DFT results

We ran GGA-PBEsol on the (010) surface of Mg2CdS2Se (Cmc21) (7.1 Å film) and found that its ionization potential is 6.26 eV.

We ran HISS+SOC on the (010) BaLaAgS3 surface (P21/m, #11) (t_film = 6.4 Å) and found that its ionization potential is 5.05 eV.

We ran r²SCAN on the (100) In2Al3Sb5 surface (I-4m2, #119) (t_film = 4.5 Å) and found that its ionization potential is 5.15 eV.

We ran SOGGA on the (100) surface of Li2BaSiTe4 (I-42m) (3.7 Å film) and found that its ionization potential is 5.21 eV.

When the (010) Ga2GeO5 surface (Cmcm, #63) (t_film = 9.8 Å) is calculated with r²SCAN, the ionization potential is 8.15 eV.

When the (100) BaPdO3 surface (C2/m, #12) (t_film = 9.7 Å) is calculated with r2SCAN+rVV10, the ionization potential is 3.99 eV.

When the (010) Hg2Zn2STe3 surface (Cm, #8) (t_film = 6.5 Å) is calculated with r2SCAN+D4, the ionization potential is 5.61 eV.

When a 2D sheet of CuP2BiSe6 (R-3, #148) (1-layer) is calculated with vdW-DF3-opt2 (remark: doubtful), the ionization potential is 5.95 eV.

When the (010) BaMgF4 surface (Cmcm, #63) (t_film = 21.6 Å) is calculated with LDA, the ionization potential is 8.51 eV.

When the (11-20) surface of BaV2CoO8 (P-3) (7.7 Å film) is calculated with HSE, the ionization potential is 7.84 eV.

When the (11-20) AgAlSe2 surface (R-3m, #166) (t_film = 7.4 Å) is calculated with LDA, the ionization potential is 6.17 eV.

When the (100) Na2SrCoO4 surface (I-4, #82) (t_film = 5.7 Å) is calculated with GGA-PBEsol, the ionization potential is 4.83 eV.

We ran r²SCAN on the (100) surface of Ga4AlSb5 (I-4m2) (8.7 Å film) and found that its ionization potential is 4.82 eV.

When a sheet of MnS2 is calculated with MS-B86bl, the ionization potential is 5.79 eV.

We ran r2SCAN+rVV10 on the (100) CaCu2GeS4 surface (I-42m, #121) (t_film = 11.6 Å) and found that its ionization potential is 5.11 eV.

We ran mTASK on a (100) thin film of RbIn4I5 (~11 Å thick ({310} of the parent cubic lattice), outermost In replaced by Tl) (remark: doubtful: the run may have ended in a false, metastable or unconverged electronic or spin state) and found that its ionization potential is 4.43 eV.